Simulation summary

| Crystal | Symmetry | Case | Functional | Remark | Result |
|---|---|---|---|---|---|
| aqueous-phase ligand substitution [SnCl₂(H₂O)₂] + Cl⁻ → [SnCl₃]⁻ + 2 H₂O | - | - | ωB97M-V/SMD//B3LYP-D4 with 12 explicit outer waters plus a DLPNO-CCSD(T) correction found without them | the same calculation in ωB97M-V/SMD missed its lab check; the method's mean absolute error on like measurements is 2.3 log units | log₁₀ K_bind (25 °C) 4.0 |
| monoclinic IGZO (InGaZnO₄) | P2/m, monoclinic | zinc-site lithium, ordered cations, spin moment of 1 μB in the 0 charge state and 0 μB in the -1 charge state | HISS + one-dimensional multiphonon theory with HSE06 coupling | such values missed their lab check badly, and real capture can be far faster | electron capture cross-section σ_n at 300 K via direct multiphonon emission, defect charge q = 0 before capture 3.9e-21 cm² |
| amorphous In-Ga-Zn-O (In:Ga:Zn = 2:2:1) | - | Ga atom (bonded to 6 O; 3.62 Å from the defect) at interstitial H (charge +1; as a hydroxyl; nearest metals In at 2.5 Å, In at 2.7 Å, In at 2.7 Å, In at 2.7 Å and Zn at 2.7 Å) | LAK on r2SCAN geometries | such values missed their lab check; a learned potential made the glass; includes a lasting rearrangement of the glass | ⁷¹Ga quadrupole coupling C_Q (eQV_zz/h) -9.4 MHz |
| bare W(110) | - | surface W atom (bonded to H and 10 W, and to N and C of the adsorbate; 0.1 Å above the adsorbate-free surface's top heavy atom) beside reacted Mo(NMe2)4 (split into C8H22MoN4 (on W) and 2 × H (on W)), coverage 0.88 per nm² | r2SCAN on r2SCAN+rVV10 geometries | other products may be lower | ground-state partial charge on W from Bader analysis 0.55 e; Bader charge on core-ionised W, counting the hole's positive charge -0.05 e |
| SiMe3(NHSiMe3) adsorbed on amorphous Al2O3 with 7.2 F per nm² | - | molecular adsorbate, areal density 0.45 nm⁻² | r2SCAN+rVV10 | one small patch, and a learned potential made the glass; the surface is metastable, as it has a lower form; a bond of the surface opens | net Bader charge of the adsorbate 0.08 e; change in vacuum level on adsorption -0.68 eV |
| monoclinic HfO₂(-111) hydroxylated to 2.3 bridged and 2.3 terminal OH groups/nm² | - | Si atom (bonded to 2 N and 2 C) of intact adsorbed SiMe2(NMe2)2, adsorption density 0.76 nm⁻² | PBEsol ΔSCF on r2SCAN+rVV10 geometries | its lab check passed, but had no case like this | E_B(Si 2p3/2) (adsorbate-free surface E_vac = 0, calibrated to one experimental line) 106.18 eV |
| gaseous In(OtBu)3 | - | - | PBE0-D3(BJ) | - | dipole moment μ 0.01 D; E_HOMO -7.45 eV; calculated E_gap (HOMO-LUMO) 6.08 eV; vibrational zero-point energy 986.5 kJ/mol; S° at T = 298 K 637 J/(mol K); ω of the strongest IR band (harmonic) 1215 cm-1 |
| SiBr₂/Mo(111) adsorption system | - | - | detailed balance with unit sticking on r2SCAN+rVV10//rev-vdW-DF2 | the same calculation in rev-vdW-DF2 missed its lab check on binding energies | log10 of the desorption rate constant in s⁻¹ at 200 °C -26.6; log10 of the desorption rate constant in s⁻¹ at 300 °C -19.0; log10 of the desorption rate constant in s⁻¹ at 400 °C -13.8 |